At the TM level, ScPt2Zn2Ga2 (space group R-3m) (remark: doubtful: it includes the strain energy of another functional's geometry) shows a formation energy of -0.68 eV atom⁻¹.